DFT results

Q: What does HSE06 ΔSCF on r²SCAN+rVV10 geometries give for a surface Al atom (bonded to 3 O and H; 0.3 Å above the adsorbate-free surface's top heavy atom; one of 2 alike) beside reacted SiH4 (split into SiH3 (on Al and O) and H (on Al)) on bare α-Al2O3(0001) (coverage 0.73 per nm²) (remark: its lab check passed, but had no case like this; other products may be lower)?
A: The Al 2p3/2 chemical shift referenced to the substrate's own Al 2p3/2 line is 0.05 eV.

Q: What does RPBE ΔSCF on r²SCAN+rVV10 geometries give for an Al atom (bonded to 3 C, and to 2 Ru and Al of the surface) of intact adsorbed AlMe3 on clean RuAl(110) (surface coverage 1.00 nm⁻²) (remark: its lab check passed, but had no case like this)?
A: The Al 2p3/2 chemical shift referenced to the substrate's own Al 2p3/2 line is 1.08 eV.